TiGeO4 (P2_12_12) by PBEsol => low-frequency dielectric constant 31
RbLuF4 (Cmcm) by r2SCAN => low-frequency dielectric constant 7